rev-vdW-DF2 predicts that solid Zr(C11H19O2)4 (C11H19O2 has SMILES CC(C)C(=O)C=C([O-])CC(C)(C)C) (molecular crystal, sp. gr. C2/c, Z(primitive) = 2, assumed isotypic with the Hf analogue) (remark: this method missed its lab check on differences between like compounds; probably too high, as the crystal has no thermal expansion or disorder; a very soft mode may overstate the entropy and pressure) has a sublimation entropy at 298 K and 1 bar of 329 J/(mol K).
rev-vdW-DF2 gives solid BNH3F3 (molecular crystal, space group Pbca, 8 formula units per primitive cell) (remark: this method missed its lab check on differences between like compounds; probably too high, as the crystal has no thermal expansion or disorder) a sublimation entropy at 298 K and 1 bar of 180 J/(mol K).
rev-vdW-DF2 predicts that solid Cd(C8H18O4)(hfac)2 (C8H18O4 has SMILES COCCOCCOCCOC) (molecular crystal, Pna2₁ symmetry, Z = 4 per primitive cell) (remark: this method missed its lab check on differences between like compounds; probably too high, as the crystal has no thermal expansion or disorder; a very soft mode may overstate the entropy and pressure) has a sublimation entropy at 298 K and 1 bar of 268 J/(mol K).